## Al3 As4 P1 Sb2 (Imm2)
WC results
enthalpy of formation: -0.03 eV/atom

## CsCl-type TiRu, -1% [111] uniaxial strain
TPSS results
electronic DOS in a window of about ±0.2 eV centered on the Fermi energy: 0.263 states/eV per atom
average vF: 6.865 10⁵ m/s
total energy per atom referenced to zero strain: 1.337 meV per atom
σ_uniaxial (tensile > 0): -2.629 GPa

## Co1 Ga1 Ni6 (P4/mmm)
DFT-r2SCAN results
enthalpy of formation: -0.14 eV/atom

## Ir3 Ni1 Si2 (I4̄2d)
DFT-PBEsol results
volume per atom: 14.1 A^3/atom